First-principles data

r2SCAN gives a neutral missing Al atom (next to 3 As and 3 P) in GaAl₆P₃As₄ (P1̄, No. 2) (28-atom supercell) an average nearest-neighbor outward relaxation at the defect site of 0.111 Å and a maximum atomic displacement in the host lattice of 0.233 Å.
r2SCAN gives a neutral missing Te atom (site 5 of 7) in Cd₂Hg₂Zn₃Te₇ (Cm, No. 8) (42-atom supercell) an average nearest-neighbor outward relaxation at the defect site of -0.192 Å and a maximum atomic displacement in the host lattice of 0.912 Å.
r2SCAN gives neutral antisite Ti on the Al sublattice in TiTcPtAl (F4̄3m, No. 216) (32-atom supercell) an average nearest-neighbor outward relaxation at the defect site of -0.009 Å and a maximum atomic displacement in the host lattice of 0.037 Å.
r2SCAN predicts that a neutral missing F atom (2-fold site) in FrTl₂F₇ (Cmmm, No. 65) (30-atom supercell) has an average nearest-neighbor outward relaxation at the defect site of 0.375 Å and a maximum atomic displacement in the host lattice of 0.511 Å.
r2SCAN gives a neutral Sc vacancy in ScPt4Al3 (R-3m) (32-atom cell) an average nearest-neighbor outward relaxation at the defect site of -0.049 Å and a maximum atomic displacement in the host lattice of 0.158 Å.
r2SCAN predicts that a neutral Sn vacancy (site 8 of 8) in Sn4SiGe3 (Pm) (32-atom cell) (remark: doubtful: a label or description may not fit the structure that was computed) has an average nearest-neighbor outward relaxation at the defect site of -0.677 Å and a maximum atomic displacement in the host lattice of 2.157 Å.
r2SCAN predicts that a neutral missing Ba atom in barium cuprate (P3₁21, No. 152) (36-atom supercell) (remark: doubtful: the result may have an error that comes from the set-up or the analysis) has an average nearest-neighbor outward relaxation at the defect site of 0.259 Å.
r2SCAN gives a neutral missing Al atom (8-fold site) in Rh₃CoAl₄ (P4/mmm, No. 123) (32-atom supercell) an average nearest-neighbor outward relaxation at the defect site of -0.018 Å and a maximum atomic displacement in the host lattice of 0.093 Å.
r2SCAN predicts that neutral antisite In on the Ga sublattice (site 2 of 2) in InGa₄AlSb₆ (P2, No. 3) (24-atom supercell) has an average nearest-neighbor outward relaxation at the defect site of 0.119 Å and a maximum atomic displacement in the host lattice of 0.136 Å.
r2SCAN predicts that a neutral missing Ge atom in MgSc₂Ge₂ (P4/mbm, No. 127) (30-atom supercell) has an average nearest-neighbor outward relaxation at the defect site of 0.016 Å and a maximum atomic displacement in the host lattice of 0.168 Å.
r2SCAN predicts that a neutral missing Cu atom in CsCuCdSe₂ (C2/m, No. 12) (30-atom supercell) has an average nearest-neighbor outward relaxation at the defect site of -0.027 Å and a maximum atomic displacement in the host lattice of 0.404 Å.
r2SCAN predicts that a neutral missing Zn atom in Ag₅ZnIn (P4/mmm, No. 123) (28-atom supercell) has an average nearest-neighbor outward relaxation at the defect site of -0.116 Å and a maximum atomic displacement in the host lattice of 0.116 Å.